When the Al2GeSe(001) surface [I-42d] (outermost layer half a plane of Al, subsurface GeSe, from the bulk band edges) is calculated with r2SCAN, the CBM depth below vacuum is 4.27 eV.
We ran HSE06 on the (110) surface of Lu2CdS4 [Fd-3m] (ending in half a plane of Lu over S, from the bulk band edges) and found that its CBM depth below vacuum is 3.77 eV.
When the (201) surface of SrZrF6 (strontium hexafluorozirconate) [Cmme] (outermost layer 2 F, subsurface 2 F and 2 F, from the bulk band edges) is calculated with HSE06, the CBM depth below vacuum is 1.74 eV.
When the TmNiBi(111) surface [F-43m] (outermost layer Tm, subsurface Ni, from the bulk band edges) is calculated with r2SCAN (remark: 4f levels left out), the CBM depth below vacuum is 2.90 eV.
When the Ba3GeO5(100) surface [P4/ncc] (outermost layer Ba, subsurface O, from the bulk band edges) is calculated with r2SCAN, the CBM depth below vacuum is -1.65 eV.
We ran r2SCAN on the CuGaSeS(11-1) surface [Cc] (outermost layer S, subsurface Ga, from the bulk band edges) and found that its CBM depth below vacuum is 4.39 eV.
We ran r²SCAN+rVV10 on the SrTeO3·H2O(110) surface [P2_1/c] (outermost layer Te, subsurface H, from the bulk band edges) and found that its CBM depth below vacuum is 1.92 eV.
We ran r2SCAN on the (110) surface of SiB3 [Imma] (ending in B over 2 B, from the bulk band edges) and found that its CBM depth below vacuum is 3.35 eV.
We ran HSE06 on the Dy3InS6(110) surface [Pnnm] (outermost layer In2S3 (out of In2S4), subsurface S, from the bulk band edges) (remark: 4f levels left out) and found that its CBM depth below vacuum is 5.03 eV.
We ran HSE06 on the (011) surface of Ag2CdZn3Ga2S8 [P1] (ending in AgS over CdS, from the bulk band edges) and found that its CBM depth below vacuum is 3.92 eV.
We ran r²SCAN+rVV10 on the GdAgSe2(100) surface [I4_1md] (outermost layer GdAgSe2, subsurface GdAgSe2, from the bulk band edges) and found that its CBM depth below vacuum is 3.19 eV.
We ran HSE06 on the CaMnF5(11-2) surface [C2/c] (outermost layer F, subsurface F and F, from the bulk band edges) and found that its CBM depth below vacuum is 4.72 eV.
When the Sr3SbP(010) surface [Pnma] (outermost layer half a plane of SrSb, subsurface Sr, from the bulk band edges) is calculated with r²SCAN+rVV10, the CBM depth below vacuum is 2.35 eV.
When the (11-20) surface of C8H2Mn2O6 [R-3] (ending in Mn over O, from the bulk band edges) is calculated with r²SCAN+rVV10, the CBM depth below vacuum is 3.13 eV.
When the (110) surface of Sr5As2OS [P4/mmm] (ending in half a plane of Sr over Sr3As2OS, from the bulk band edges) is calculated with HSE06, the CBM depth below vacuum is 0.72 eV.
When the (011) surface of Pr4N2Te3 [Pnma] (ending in Te over Pr, from the bulk band edges) is calculated with r²SCAN+rVV10 (remark: 4f levels left out), the CBM depth below vacuum is 3.59 eV.
We ran r2SCAN on the LiLa2HO3(011) surface [Immm] (outermost layer half a plane of LiH, subsurface O, from the bulk band edges) and found that its CBM depth below vacuum is 2.49 eV.
When the (110) surface of GaTaF6 [Fm-3m] (ending in 2 F over GaTaF2, from the bulk band edges) is calculated with HSE06, the CBM depth below vacuum is 3.15 eV.
When the double perovskite Ba2CoWO6(100) surface (outermost layer CoWO4, subsurface O, from the bulk band edges) is calculated with r²SCAN+U, the CBM depth below vacuum is 3.57 eV.
We ran r2SCAN on the CuGaTeS(011) surface [I2_12_12_1] (outermost layer S, subsurface Ga, from the bulk band edges) and found that its CBM depth below vacuum is 4.56 eV.
We ran HSE06 on the (11-1) surface of SrBeF4 [P21/c] (ending in F (out of 3 F) over 2 F (out of 3 F) and Sr, from the bulk band edges) and found that its CBM depth below vacuum is 0.51 eV.
When the InGaAlSb3(001) surface [Imm2] (outermost layer In, subsurface Sb and Al, from the bulk band edges) is calculated with HSE06, the CBM depth below vacuum is 3.20 eV.
We ran r2SCAN on the CuTi2O2(PO4)2(10-2) surface [P2_1/c] (outermost layer O, subsurface O and Ti, from the bulk band edges) and found that its CBM depth below vacuum is 5.64 eV.
When the (100) surface of Fe2O2(TeO3) [P2_1/c] (outermost layer O, subsurface Te, from the bulk band edges) is calculated with HSE06, the CBM depth below vacuum is 3.45 eV.
When the monazite-type yttrium orthophosphate(010) surface (outermost layer half a plane of O, subsurface O, from the bulk band edges) is calculated with HSE06, the CBM depth below vacuum is 0.98 eV.
We ran r2SCAN on the (20-1) surface of Y2O2(SO4) [C2/c] (ending in 2 O over O, from the bulk band edges) and found that its CBM depth below vacuum is 1.22 eV.
When the BaTeSe3(011) surface [Pnma] (outermost layer half a plane of Te, subsurface Se, from the bulk band edges) is calculated with r²SCAN+rVV10, the CBM depth below vacuum is 3.97 eV.
We ran r2SCAN on the Rb2Pb4O7(010) surface [P-1] (outermost layer Rb2PbO2, subsurface O, from the bulk band edges) and found that its CBM depth below vacuum is 3.08 eV.
When the Cs2PoI6(110) surface [Fm-3m] (outermost layer half a plane of I, subsurface Cs2PoI2, from the bulk band edges) is calculated with HSE06, the CBM depth below vacuum is 4.48 eV.
We ran r2SCAN on the MgTiN2(10-110) surface [R-3m] (outermost layer N, subsurface MgTi, from the bulk band edges) and found that its CBM depth below vacuum is 3.70 eV.
When the (11-20) surface of Na3Ca3GaP4 [P63mc] (ending in Na (out of NaCaP) over CaP (out of NaCaP) and NaCaGaP2, from the bulk band edges) is calculated with HSE06, the CBM depth below vacuum is 1.22 eV.
We ran r2SCAN on the (110) surface of Ba2InNbO6 [Fm-3m] (ending in 2 O over Ba2InNbO2, from the bulk band edges) and found that its CBM depth below vacuum is 2.26 eV.